Computed values

## Ge2SSe3Sn2 (Pm), at 3 GPa
rev-vdW-DF2 results
lattice parameter along the a axis: 4.300 Å
cell parameter along the b axis: 3.933 Å
c lattice constant: 10.88 Å
ρ: 5.883 g cm⁻³
mean nearest-neighbor separation: 2.625 Å
distance from selenium to the closest atom in its first coordination shell: 2.578 Å

## AlIn4N6Sc (P3m1)
GGA-PBEsol results
average volume per atom: 14.4 Å^3/atom

## Sn2BiTaO6 (I4/m)
LAK results
harmonic mean of the directional hole effective masses: 0.476 m_e

## CHfNTa (R3m)
GGA-PBE results
average DOS within approximately ±0.2 eV of the Fermi level: 0.301 states/eV per atom
⟨v_F⟩: 7.528 10⁵ m/s

## FeNi2Pt (P-6m2), ε = +2.4% along [1-100], all other strain components zero
GGA-PBE results
theoretical band gap: 0.00 eV

## AgF5Li4 (C2/m), (001)-plane biaxial strain: -0.75%
GGA-PBEsol results
lattice parameter along the a axis: 9.488 Å
cell parameter along the b axis: 2.812 Å
c lattice constant: 8.042 Å
ρ: 3.962 g cm⁻³
mean nearest-neighbor separation: 1.987 Å
distance from lithium to the closest atom in its first coordination shell: 1.909 Å

## GaN4Sc3 (P4/mmm)
SevenNet-0 (machine-learned potential) results
elastic modulus C44: 122.9 GPa
Poisson's ratio (Hill): 0.267
longitudinal acoustic velocity (polycrystalline average): 8.946 km/s
transverse sound velocity v_t of the polycrystalline aggregate: 5.047 km/s
Θ_D (elastic): 750.6 K

## BaFLiTe (P4/nmm), (110)-plane biaxial strain: -1.6%
r²SCAN results
theoretical band gap: 3.05 eV